Within r2SCAN+SOC, the (0001) surface of ZrZn3 [P63/mmc] (8.6 Å film) is found to have a density of states N(E) averaged over approximately E_F ± 0.2 eV of 0.471 states/eV per atom. The (111) face of Sc6Sn2N [Fm-3m] (slab thickness = 15.4 Å) was studied in HSE12, where its density of states N(E) averaged over approximately E_F ± 0.2 eV equals 0.750 states/eV per atom. FeCoNi3 [Cmcm] was studied in r²SCAN, where its density of states N(E) averaged over approximately E_F ± 0.2 eV equals 0.628 states/eV per atom, its degree of spin polarisation around E_F equals -57.23 % and its max. atomic spin moment m_s equals 3.087 Bohr magnetons. Within SOGGA, the (11-20) face of MoRhCo2 [P3m1] (slab thickness = 6.6 Å) is found to have a density of states N(E) averaged over approximately E_F ± 0.2 eV of 1.299 states/eV per atom, a degree of spin polarisation around E_F of -36.88 % and a max. atomic spin moment m_s of 1.933 Bohr magnetons. Within SOGGA, the (10-11) face of Ba2N [R-3m] (slab thickness = 13.4 Å) is found to have a density of states N(E) averaged over approximately E_F ± 0.2 eV of 0.626 states/eV per atom. Mg2Rh3In [Cmmm] was studied in HSE, where its density of states N(E) averaged over approximately E_F ± 0.2 eV equals 0.316 states/eV per atom. The (001) surface of Ti3Zn2O [P4132] (10.1 Å film) was studied in HSE, where its density of states N(E) averaged over approximately E_F ± 0.2 eV equals 0.466 states/eV per atom. Within TM, the (11-20) face of In3Te [R-3m] (slab thickness = 8.2 Å) is found to have a density of states N(E) averaged over approximately E_F ± 0.2 eV of 0.405 states/eV per atom. Within PBEsol+SOC, a (001) slab of Sc2TaNbGe2 (approximately 15 Å thick) is found to have a density of states N(E) averaged over approximately E_F ± 0.2 eV of 0.871 states/eV per atom. Within HSE, SrPdNiZn [R3m] is found to have a density of states N(E) averaged over approximately E_F ± 0.2 eV of 0.294 states/eV per atom and a ⟨v_F⟩ of 8.167 10⁵ m/s. Within LDA, Sc3Ir2In3 [P-62m] is found to have a density of states N(E) averaged over approximately E_F ± 0.2 eV of 0.692 states/eV per atom. The (100) face of MnNiCu2 [I-4m2] (slab thickness = 3.6 Å) was studied in HSE, where its density of states N(E) averaged over approximately E_F ± 0.2 eV equals 0.282 states/eV per atom and its max. atomic spin moment m_s equals 4.432 Bohr magnetons. Within GGA-PBEsol, the (010) face of Y3CoTe [P21/m] (slab thickness = 5.8 Å) is found to have a density of states N(E) averaged over approximately E_F ± 0.2 eV of 1.034 states/eV per atom. Within GGA-PBEsol, the (110) face of Nb3Cu2 [I4/mmm] (slab thickness = 9.2 Å) is found to have a density of states N(E) averaged over approximately E_F ± 0.2 eV of 0.769 states/eV per atom. The (100) surface of In3GaAs2Sb2 [C2/m] (13.4 Å film) was studied in LDA, where its density of states N(E) averaged over approximately E_F ± 0.2 eV equals 0.344 states/eV per atom. The (100) face of YCoGe2 [Cmcm] (slab thickness = 8.2 Å) was studied in GGA-PBEsol, where its density of states N(E) averaged over approximately E_F ± 0.2 eV equals 0.756 states/eV per atom. Within HSE, the (100) face of MoRu4Al3 [I4/mmm] (slab thickness = 6.4 Å) is found to have a density of states N(E) averaged over approximately E_F ± 0.2 eV of 0.458 states/eV per atom. BaCaPt2Ga2 [P-3m1] was studied in vdW-DF, where its density of states N(E) averaged over approximately E_F ± 0.2 eV equals 0.526 states/eV per atom. Pu2Pt2In [P4/mbm] was studied in r²SCAN (remark: not the ground state), where its density of states N(E) averaged over approximately E_F ± 0.2 eV equals 1.129 states/eV per atom, its degree of spin polarisation around E_F equals 51.57 % and its max. atomic spin moment m_s equals 5.010 Bohr magnetons. The (0001) face of Ta2NbCo9 [R-3m] (slab thickness = 18.5 Å) was studied in HSE, where its density of states N(E) averaged over approximately E_F ± 0.2 eV equals 0.229 states/eV per atom, its degree of spin polarisation around E_F equals 8.24 % and its max. atomic spin moment m_s equals 1.771 Bohr magnetons. Within r²SCAN, the (110) face of Zr4AuAg [P4/mmm] (slab thickness = 9.2 Å) is found to have a density of states N(E) averaged over approximately E_F ± 0.2 eV of 1.343 states/eV per atom. Within r²SCAN, a 2D sheet of HfVS2Te2 [P2/m] (thickness 1 layer) is found to have a density of states N(E) averaged over approximately E_F ± 0.2 eV of 0.412 states/eV per atom, a degree of spin polarisation around E_F of 62.57 % and a max. atomic spin moment m_s of 1.489 Bohr magnetons. Within GGA-PBEsol, the (100) face of MgIrZn2 [I-4m2] (slab thickness = 7.5 Å) (remark: doubtful) is found to have a density of states N(E) averaged over approximately E_F ± 0.2 eV of 0.564 states/eV per atom. The (0001) face of NbCo2Ni [R-3m] (slab thickness = 6.2 Å) was studied in vdW-DF2, where its density of states N(E) averaged over approximately E_F ± 0.2 eV equals 1.032 states/eV per atom, its degree of spin polarisation around E_F equals -49.81 % and its max. atomic spin moment m_s equals 0.650 Bohr magnetons. Within HSE, Mn2NiAl3 [P4/mmm] is found to have a density of states N(E) averaged over approximately E_F ± 0.2 eV of 0.330 states/eV per atom, a degree of spin polarisation around E_F of -25.57 % and a max. atomic spin moment m_s of 3.607 Bohr magnetons. The (010) surface of PtNi3Si4 [P21/m] (8.5 Å film) was studied in r2SCAN+rVV10, where its density of states N(E) averaged over approximately E_F ± 0.2 eV equals 0.304 states/eV per atom. The (110) surface of In5Sn6 [C2/m] (5.4 Å film) was studied in HSE, where its density of states N(E) averaged over approximately E_F ± 0.2 eV equals 0.409 states/eV per atom. IrNi4 [I4/m] was studied in LDA, where its density of states N(E) averaged over approximately E_F ± 0.2 eV equals 1.851 states/eV per atom. Within HSE12, Ti5Cu [Cmmm] is found to have a density of states N(E) averaged over approximately E_F ± 0.2 eV of 0.622 states/eV per atom. The (101) face of Tl2WBr6 [I4/m] (slab thickness = 17.6 Å) was studied in r²SCAN, where its density of states N(E) averaged over approximately E_F ± 0.2 eV equals 1.234 states/eV per atom. The (001) face of Ti2VC2 [C2/m] (slab thickness = 11.0 Å) was studied in GGA-PBEsol, where its density of states N(E) averaged over approximately E_F ± 0.2 eV equals 0.742 states/eV per atom. The (10-11) surface of Ni3Sn2 [R-3m] (13.2 Å film) was studied in HSE, where its density of states N(E) averaged over approximately E_F ± 0.2 eV equals 0.452 states/eV per atom.